[r2SCAN+rVV10//rev-vdW-DF2] Langmuir–Hinshelwood step cyclo[CCH2CH2CHCHCH2CH2CH](a) + O(a) → cyclo[CCCH2CH2CHCHCH2CH2](a) + OH(a) over Ru(0001) (remark: the same calculation in rev-vdW-DF2 missed its lab check): reaction barrier referenced to the separately adsorbed reactants = 1.22 eV
[PBE0-D3(BJ)//ωB97X-D3(BJ)] gaseous W(PF3), name: (trifluorophosphine)tungsten (remark: a ground state's spin is unsure): relative electronic energy of the septet state (quintet = 0) = 0.02 eV
[PBE0-D3(BJ)/SMD//B3LYP-D4 with 12 explicit outer waters] reaction [Ni(H2O)6]²⁺ + C6H5N3 ⇌ [Ni(C6H5N3)(H2O)5]²⁺ + H2O in aqueous solution, ligand, in any protonation state: benzotriazole (remark: the same calculation in ωB97M-V/SMD missed its lab check; the method's mean absolute error on like measurements is 2.2 log units): log stability constant (log₁₀ K) at 25 °C = 2.0
[HSE06] 4H-SiC, La-for-C substitution, at the 2b Wyckoff position with 4 Si nearest neighbours, average distance 1.88 Å (remark: less sure for a partly filled d or f shell; the host's gap may be too narrow; not checked against measurements): acceptor ionization energy (0/−1) = 2.22 eV, (0/−1) level's depth below the conduction band minimum = 0.92 eV
[rev-vdW-DF2] CH2N* dissociation to CH2* + N* over Si-terminated TiSi(210) (lattice constants b < c < a): C–N distance in the transition state, breaking bond = 2.00 angstrom, TS imaginary mode frequency with a frozen slab (absolute value) = 500 1/cm, net Bader charge on the adsorbate in the activated complex = -1.88 e, zero-point energy contribution to the forward activation barrier = -0.10 eV
[CCSD(T)//ωB97X-D3(BJ)] gas-phase dissociative ionization e⁻ + GaMeI2 → GaMeI⁺ + I + 2 e⁻ (remark: not checked against measurements): 0 K thermochemical limit for the reaction = 9.76 eV
[ωB97M-V//r2SCAN+rVV10] amorphous HfO2 surface bearing 6.7 OH groups per nm², reaction O-H* + HfCp(NMe2)3 → O-Hf(C5H5)(NMe2)2* + HNMe2 (HfCp(NMe2)3 = (cyclopentadienyl)tris(dimethylamido)hafnium) at a full inhibitor layer of bis(dimethylamino)dimethylsilane (bound by SiMe2(NMe2)2 + H* → SiC4H12N* + C2H7N; 1.7 per nm²), 1.19 nm² surface unit cell (remark: not checked against measurements; a product has no bond to the surface, and might desorb; a surface atom is drawn up, over an unknown barrier; one patch of a glass that a learned potential made): energy of the adsorbed products relative to the separated reactants = -0.28 eV, overall reaction energy, separated reactants to separated products = 0.15 eV
[r2SCAN+rVV10] initially bare Si0.5Ge0.5(100), with buckled dimers (p(2×2)), after adsorbing 6.5 HCl per nm², surface unit cell of 1.23 nm² (remark: a rebuilt layer, which a real surface needn't reach; one random arrangement of the alloy): mean Bader charge before the modification, lifted surface Si bonded to 3 Cl of the added atoms = 0.15 e, mean q_Bader(Si) after modification, lifted surface Si bonded to 3 added Cl atoms = 2.25 e, initial mean length of the Si–Ge back bonds that survive modification, for surface Si that ends up lifted and bonded to 3 added Cl = 2.443 angstrom, avg. Si–Ge backbond length, post-modification (intact bonds only, raised surface Si with 3 added Cl attached) = 2.365 angstrom
[LAK on r2SCAN geometries] amorphous In-Ga-Zn-O (In:Ga:Zn = 1:1:4), Zn atom (bonded to 5 O; to 4 O without the defect; 2.30 Å from the defect) at interstitial H (charge +1; as a hydroxyl; nearest metals Zn at 2.3 Å, Zn at 2.5 Å, Zn at 2.5 Å, In at 2.6 Å and Ga at 2.7 Å) (remark: such values missed their lab check; a learned potential made the glass): ⁶⁷Zn quadrupole coupling C_Q (eQV_zz/h) = 14.3 MHz
[r2SCAN+rVV10] C2H4 adsorbed on bare Ir(111), coverage 0.98 per nm², intact: net charge of the adsorbed species by Bader partitioning = -0.12 e, change in surface work function due to the adsorbate = -0.42 eV
[PBE0-D3(BJ)//ωB97X-D3(BJ)] gaseous NBr2⁺, singlet, cation of: nitrogen dibromide: relative electronic energy of the triplet (singlet = 0) = 0.19 eV
[r2SCAN ΔSCF on r2SCAN+rVV10 geometries] bare CoSi2(111), ending in a Si-Co-Si trilayer, O atom (bonded to C and Si, and to Si of the surface) of intact adsorbed SiMe3(OMe), coverage 0.91 per nm² (remark: not checked against measurements): core-level O 1s binding-energy shift (relative to O bonded to C and Si in gaseous SiMe3(OMe), after adding the adsorbate-free surface's work function) = 0.83 eV, initial-state part of the O 1s shift (relative to O bonded to C and Si in gaseous SiMe3(OMe), after adding the adsorbate-free surface's work function) = 3.56 eV, final-state (screening) part of the O 1s shift (relative to O bonded to C and Si in gaseous SiMe3(OMe), after adding the adsorbate-free surface's work function) = -2.73 eV
[PBEsol] wurtzite AlN doped with Zr (6.25% of cation sites), charge-compensated by cation vacancies (2.08% of cation sites), (0001) film, biaxial strain ε = -3%, one quasi-random cation arrangement in an Al44Zr3N48 cell (remark: not checked against measurements): clamped static relative permittivity perpendicular to the c axis = 8.59, static dielectric constant along c at fixed strain = 11.62
[LAK] AuTe2I (space group Pmma), r2SCAN structure, axes b < c < a (remark: without dispersion, so weakly bound layers or chains may lie too far apart; its Fermi surface is small, so slight doping could change this greatly): Fermi velocity averaged over the Fermi surface = 3.76 ×10⁵ m/s
[HSE06] TiCu2P (space group I41/amd), r2SCAN structure: Fermi velocity averaged over the Fermi surface = 4.20 ×10⁵ m/s
[r2SCAN+rVV10] zinc blende ZnO with Mg on 25% of the cation sites, stress-free, one quasi-random Zn36Mg12O48 cell (remark: not checked against measurements): total energy relative to the wurtzite structure = 21.5 meV per formula unit
[r2SCAN-D4//ωB97X-D3(BJ)] electron-impact ion-pair formation from gas-phase AsH2(OH) yielding AsH2⁺ and OH⁻ (remark: not checked against measurements): 0 K thermochemical limit for the reaction = 11.18 eV
[ωB97M-V//ωB97X-D3(BJ)] gaseous RuH3, name: ruthenium trihydride (remark: not checked against measurements; a ground state's spin is unsure): adiabatic electron affinity EA_ad = 1.04 eV, anion VDE = 1.02 eV
[CCSD(T)//ωB97X-D3(BJ)] gas-phase dissociative electron attachment e⁻ + NHiPr → iPr⁻ + NH, parent molecule: isopropylaminyl radical (remark: not checked against measurements): 0 K thermochemical limit for the reaction = 3.51 eV
[r²SCAN] amorphous In-Ga-Zn-O (In:Ga:Zn = 4:1:1), O atom (bonded to 2 In and 1 Ga; 3.87 Å from the defect) at an O vacancy (charge +2; the missing O was bonded to 4 In; nearest metals In at 2.2 Å, In at 2.2 Å, In at 2.7 Å, In at 3.4 Å and In at 3.7 Å) (remark: not checked against measurements; a learned potential made the glass; includes a lasting rearrangement of the glass; without the cell's charged background, about 0.2 eV higher per unit of positive charge; with the core hole its sign may differ): O 1s XPS binding energy shift (initial-state approximation) referenced to the mean of all O sites in the defect-free film = -0.36 eV, defect-induced initial-state shift in the O 1s binding energy of the same atom = -0.12 eV
[ωB97M-V//r2SCAN+rVV10] bare rutile TiO2(110), etch step SOCl2(g) → Cl (on 1 Ti) + SOCl (on 1 O and 1 Ti) (SOCl2 breaking its S-Cl bond), 1.15 nm² cell (remark: not checked against measurements; sensitive to the slab's thickness): intrinsic activation energy (relative to the adsorbed reactant) = 0.50 eV, transition state energy with respect to the separated reactants = -0.60 eV, reverse barrier = 1.74 eV, overall barrier height, max(E_j − E_i) for state j after state i = 0.50 eV
[scalar-relativistic r2SCAN] an isolated pair of neutral Pd and Pb atoms, lowest electronic state found: highest occupied molecular orbital (HOMO) energy at r = 0.4 Å = -5.48 eV, highest occupied molecular orbital (HOMO) energy at r = 0.45 Å = -5.67 eV, highest occupied molecular orbital (HOMO) energy at r = 0.5 Å = -5.69 eV, highest occupied molecular orbital (HOMO) energy at r = 0.6 Å = -2.65 eV, highest occupied molecular orbital (HOMO) energy at r = 0.7 Å = -3.29 eV, highest occupied molecular orbital (HOMO) energy at r = 0.8 Å = -4.36 eV
[PBE0-D3(BJ)] gaseous Si(OMe)3(OSiH3): magnitude of the dipole moment = 1.03 D, energy of the highest occupied molecular orbital = -8.24 eV, theoretical HOMO/LUMO gap, ΔE_H-L = 8.02 eV, zero-point correction = 418.5 kJ mol⁻¹, standard-state entropy at 298 K = 504 J/(mol K), harmonic ν̃ of the most intense IR band = 1152 1/cm
[ωB97M-V//ωB97X-D3(BJ)] the gas-phase dissociation HC3N⁺ → C2H⁺ + CN, parent molecule: cyanoacetylene (remark: not checked against measurements): 0 K dissociation energy = 6.95 eV
[LAK on r2SCAN geometries] low-density amorphous InGaZnO4 (4.75 g/cm³), Ga atom (bonded to 4 O at 1.76 to 1.89 Å), quenched structure 5, no defects (remark: such values missed their lab check; a learned potential made the glass; the sign means little, as η is near 1): NQCC C_Q for Ga-71 = -26.4 MHz
[LDA] perovskite SrTiO3 with 1 Zr for Ti in 4 formula units, (001) film at -3% biaxial strain, space group P4, pseudocubic axes a ≤ b (remark: not checked against measurements; for one orientation of the dopants): a = 3.791 angstrom, unit-cell dimension b = 3.791 angstrom, length of lattice vector c = 4.039 angstrom, volume per formula unit = 58.04 Å3, average cation–anion–cation bond angle between linked octahedra = 165.2 °
[HSE06 on r2SCAN geometries] amorphous In-Ga-Zn-O (In:Ga:Zn = 2:3:1), Ga atom (bonded to 5 O; 3.93 Å from the defect) at an O vacancy holding one H (charge +1; as H on metal; the missing O was bonded to 2 In and 1 Ga; nearest metals Ga at 1.7 Å, In at 2.1 Å, In at 3.3 Å, In at 3.5 Å and Ga at 3.6 Å) (remark: such values missed their lab check; a learned potential made the glass): NQCC C_Q for Ga-71 = 14.5 MHz
[ωB97M(2)//PBE0-D3(BJ)] gas-phase reaction [V(OEt)4]2 → 2 V(OEt)4 (remark: not checked against measurements; a ground state's spin is unsure): reaction enthalpy for dissociation at 298 K = 129.1 kJ mol⁻¹
[r2SCAN+rVV10] wurtzite Al0.83Sc0.17N with Lu on 4.17% of the cation sites, stress-free, one quasi-random Al38Sc8Lu2N48 cell: effective coordination number of aluminum = 4.0, mean interatomic distance from Al to its bonded neighbors = 1.902 angstrom, effective coordination number of lutetium = 4.0, mean interatomic distance from Lu to its bonded neighbors = 2.135 angstrom, effective coordination number of scandium = 4.0, mean interatomic distance from Sc to its bonded neighbors = 2.066 angstrom
[B3LYP-D4/C-PCM] intermediate in the aqueous cleavage of the Si-N bond of Si(OH)3-NH2 (a cluster model of silicon nitride) by two HF, 3 further explicit waters, etchant at 1 mol/L, its parts already together, associative path; at this point: adduct: Si–N distance to the leaving group = 1.938 angstrom, internuclear separation R(Si–F) of the new bond = 1.709 angstrom, angle θ between the newly formed bond and the bond to the leaving group (LG) = 180 °
[LC-ωPBE-D3(BJ)/SMD//B3LYP-D4] the aqueous cleavage of the Si-O bond of SiF3-OPO(OH)2 (a cluster model of phosphosilicate glass) by HF2⁻, 3 further explicit waters, etchant at 1 mol/L, an alternative to the lowest path found, associative path (remark: this method missed its lab check): Δ‡G at 25 °C (greatest increase from the reactants or any preceding local minimum) = 35.9 kJ mol⁻¹
[r2SCAN+rVV10] HfCp(NMe2)3 adsorbed on Si(100)-(2×1), with one OH and one H on each dimer, and every OH on the same side of the row, intact molecule, surface coverage 0.85 nm^-2 (remark: not checked against measurements): binding energy to the surface (negative if bound) = -1.00 eV